1. Au2Pd2Hf (C2/m): r2SCAN nearest neighbours (Hf–Pd) 2.78 Å, nearest neighbours (Pd–Au) 2.84 Å
2. HfZnLa2O6 (R-3): r2SCAN electrons per atom (filled shells, La 5d) 1.2, band centre from the valence band top (filled shells, La 5d) -2.69 eV, electrons per atom (filled shells, La 4f) 0.2, band centre from the valence band top (filled shells, La 4f) -1.82 eV, electrons per atom (filled shells, Zn 3d) 9.9, band centre from the valence band top (filled shells, Zn 3d) -4.09 eV